compound & space group & case & method & remark & result \\
\hline
HfZrO4 & Pc & F on O's site next to La on Hf's site, polar orthorhombic phase, Hf and Zr in alternate (001) planes, charge 0, on the O site with 2 Hf at 2.04 to 2.13 Å and 1 Zr at 2.17 Å & r2SCAN meta-GGA & - & Q_O (Bader, single atom at r = 2.2 Å from the defect centre) -1.35 e; Q_O (Bader, single atom at r = 2.3 Å from the defect centre) -1.31 e; Q_O (Bader, single atom at r = 2.5 Å from the defect centre) -1.31 e; Q_O (Bader, single atom at r = 2.7 Å from the defect centre) -1.33 e; Q_Zr (Bader, single atom at r = 2.8 Å from the defect centre) 2.67 e; Q_O (Bader, single atom at r = 2.9 Å from the defect centre) -1.33 e \\
isolated Rh adatom at the B-type step (triangular microfacet) on Ag(111) & - & - & transition-state theory on r²SCAN+rVV10 & this method missed its lab check on barriers; the adatom is metastable, as it's lower once it enters or rearranges the surface; the prefactor is assumed, and may be tenfold off; only a scale, as the barrier is under 3 kT & exchange rate per path for step descent at 25 °C 1.7e+12 s⁻¹; exchange rate per path for step descent at 100 °C 1.7e+12 s⁻¹; exchange rate per path for step descent at 250 °C 1.8e+12 s⁻¹; exchange rate per path for step descent at 400 °C 1.9e+12 s⁻¹ \\
cubic GaP & - & Ni_Ga defect, net spin moment: 2 μB for charge -1, 1 μB for charge -2 & r2SCAN meta-GGA & such values missed their lab check & emission linewidth at 0 K for electron capture by the -1 charge state 0.14 eV; full width at half maximum of the emission band at 0 K for hole capture at charge -2 0.14 eV \\
a Si dangling bond (backed by three C) with N in place of the Si near the interface of nitrided SiO2 on the polar faces of 4H-SiC & - & 0.7 Å into the 4H-SiC from interface 1, the Si face, (0001), of 4H-SiC against nitrided SiO2 & r2SCAN meta-GGA & one site in one model; shallow levels aren't counted & favored charge state with the Fermi energy at the 4H-SiC VBM 1 e; stable charge q for a Fermi energy at the 4H-SiC conduction-band edge -1 e \\